Task: estimate the DFT (r2SCAN) result for the (10-11) surface of PtPd2Ge4 (R-3m) (13.5 Å film).
Answer: average nearest-neighbor distance ⟨d_NN⟩ 2.512 Å, vertical distance between the film's topmost and bottommost nuclei 11.96 Å and shortest interatomic distance 2.457 Å

Task: estimate the TASK result for an ordered Sn0.25Si0.25Ge0.5(110) slab (Imm2) (7.8 Å film, hydrogen-capped).
Answer: electron affinity (EA) 2.74 eV

Task: estimate the hybrid DFT (HSE06) result for Ti5Se4 (I4/m).
Answer: average DOS within approximately ±0.4 eV of the Fermi level 0.537 states/eV per atom

Task: estimate the MACE-MPA-0 (machine-learned potential) result for Hf2MoO6 (C2/m).
Answer: compression modulus 204 GPa